| Formula | Space group | Case | Method | Volume [Å³ per atom] |
|---|---|---|---|---|
| ordered In0.625Sc0.375N | P-4 | - | PBEsol | 15.0 |
| HgZn4Se4Te | Imm2 | -2.4% biaxial strain in the (001) plane | PBE | 25.6 |